Computed values

compound	system	theory	remark	shortest bond from adsorbate I to surface Al [Å]	longest Al-I bond length within the adsorbate [Å]
AlI3 at Al-terminated TiAl(110) (γ phase) precovered by 7.3 Br per nm²	1.37 nm² of surface per periodic cell	rev-vdW-DF2	the surface itself rearranges; an adsorbed state may be short-lived; it may split as it lands; the layer has a lower arrangement that the search missed; may include a further rebuilding of the surface	2.81	2.68